DFT results

* Cs1 I3 Mg1 [P63/mmc]: r2SCAN+rVV10 average volume per atom 40 Å³ per atom